Q: What does rev-vdW-DF2 give for the elementary step *MoOCl<sub>3</sub> + *SiH<sub>3</sub> → *MoOCl<sub>2</sub> + *SiH<sub>3</sub>Cl on the Mo(110) surface (remark: this method puts whole depositions too far uphill)?
A: The reaction energy (each species adsorbed separately) is 0.63 eV.

Task: estimate the optB88-vdW//r2SCAN+rVV10 result for the reaction Hf(NMe2)4 → C8H23HfN4* + H* (by C-H scission; Hf(NMe2)4 = tetrakis(dimethylamido)hafnium) at a full inhibitor layer of hexafluoroacetylacetone (enol) (bound by Hhfac → C5HO2F6* + ½ H2; 2.5 per nm²) on bare Ru(0001) slab (surface cell area 1.57 nm²) (remark: not checked against measurements; a product has no bond to the surface, and might desorb; the inhibitors move aside, over an unknown barrier).
Answer: reaction energy (from the separated reactants to the adsorbed products) -1.45 eV

Task: estimate the rev-vdW-DF2//r2SCAN+rVV10 result for the reaction Ru(tmm)(CO)3 → Ru(tmm)(CO)2* + CO (Ru(tmm)(CO)3 = tricarbonyl(trimethylenemethane)ruthenium) at a full inhibitor layer of 2,2,6,6-tetramethyl-3,5-heptanedione (enol) (bound by Hthd + OH* → C11H19O2* + H2O; 1.4 per nm²) on a-SiO<sub>2</sub> (4.1 OH/nm²) (surface cell area 1.45 nm²) (remark: not checked against measurements; one patch of a glass that a learned potential made; the reference layer relaxed to a lower form; the separated products may be too high; the slab has a lower form).
Answer: reaction energy (from the separated reactants to the separated products) 1.58 eV

Task: estimate the RPBE//rev-vdW-DF2 result for the reaction CH2N* → CH2* + N* on Si-terminated CoSi2(111) (remark: not checked against measurements; the surface itself rearranges).
Answer: reaction energy (each species adsorbed separately) 1.03 eV

Task: estimate the RPBE//rev-vdW-DF2 result for the reaction BHOC(CH3)(CHC(CH3)(O))* → BOC(CH3)(CHC(CH3)(O))* + H* on Rh(211) (remark: not checked against measurements; a bond is so stretched that an adsorbate may be little more than its pieces).
Answer: reaction energy (each species adsorbed separately) -0.67 eV

Task: estimate the optB88-vdW//rev-vdW-DF2 result for loss of one Br atom from adsorbed AlH<sub>2</sub>Br to the surface, forming AlH<sub>2</sub>* and Br*, on Al-terminated Al<sub>3</sub>Ti(110) (remark: this method puts whole depositions too far uphill).
Answer: reaction energy (each species adsorbed separately) 0.25 eV

Task: estimate the optB88-vdW//rev-vdW-DF2 result for the reaction Rh(C2H4)2(Cp)* → Rh(C2H4)2* + (Cp)* on Si-terminated MnP-type RhSi(011) (axes b < a < c) (remark: this method puts whole depositions too far uphill).
Answer: reaction energy (each species adsorbed separately) -1.65 eV

Task: estimate the optB88-vdW//rev-vdW-DF2 result for the decomposition of chemisorbed or physisorbed CH<sub>3</sub>CH<sub>2</sub>CH<sub>2</sub> to surface-bound CH<sub>3</sub>CHCH<sub>2</sub> and H on Ni/Si-terminated NiSi(111) (remark: not checked against measurements).
Answer: reaction energy (each species adsorbed separately) -0.19 eV

Task: estimate the rev-vdW-DF2 result for CCO* → C2* + O* on Cu(111) (remark: not checked against measurements).
Answer: reaction energy (each species adsorbed separately) 1.55 eV

Q: What does optB88-vdW//rev-vdW-DF2 give for the elementary step *AlO → *Al + *O on W(110) (remark: this method puts whole depositions too far uphill)?
A: The reaction energy (each species adsorbed separately) is -0.39 eV.

Q: What does rev-vdW-DF2//r2SCAN+rVV10 give for the reaction GaCl2* → GaCl* + Cl* (decomposition of an adsorbed fragment; the group's Cl moves to a surface Si atom that is three or more bonds from its site, and its Ga atom bonds to a surface Si atom that is two bonds from its site) at the two atoms of one dimer (Si-GaCl2 and Si-Cl) on otherwise clean Si(001)-2×1 (2.36 nm² cell) (remark: not checked against measurements; a state with two lone dangling bonds may have a lower, spin-polarized form; the reference surface isn't in its lowest form)?
A: The reaction energy is -0.54 eV.

Q: What does rev-vdW-DF2 give for CHCCH* dissociation into CHC* and CH* on Ir(111) (remark: not checked against measurements)?
A: The reaction energy (each species adsorbed separately) is -0.10 eV.

Q: What does RPBE//rev-vdW-DF2 give for the reaction Mo(NH3)(PF3)* → Mo(PF3)* + NH3* on Mo/N-terminated β-Mo2N(001) (remark: this method puts whole depositions too far uphill; the program warned about an electronic state)?
A: The reaction energy (each species adsorbed separately) is -0.03 eV.

Task: estimate the RPBE//r2SCAN+rVV10 result for the etch step (*N)2SiF2 + HF(g) + H2O(g) → (*N)SiF3 + *NH + H2O(g) (HF breaking the Si-N back bond, with H2O as the proton's relay; once the site has reacted with 1 HF) on amorphous Si<sub>3</sub>N<sub>4</sub> with NH<sub>2</sub> and NH surface densities of 4.3 and 4.3 nm⁻² (Si center, neighbors before reaction F (1.59 Å), F (1.61 Å), N (1.73 Å) and N (1.75 Å), scission of the 1.73 Å bond, 1.16 nm² cell) (remark: not checked against measurements; its edge-sharing tetrahedra may be unusually reactive; one patch of a glass that a learned potential made; one site of one small amorphous model; the surface is metastable, as it has a lower form).
Answer: reaction energy (from the separated reactants to the separated products) 0.42 eV and reaction energy (from the separated reactants to the adsorbed products, before desorption) 0.23 eV

Task: estimate the r2SCAN+rVV10//rev-vdW-DF2 result for the reaction CH3CCH* → CH2CCH* + H* on Si-terminated TaSi2(10-12) (remark: not checked against measurements; the surface itself rearranges).
Answer: reaction energy (each species adsorbed separately) 0.09 eV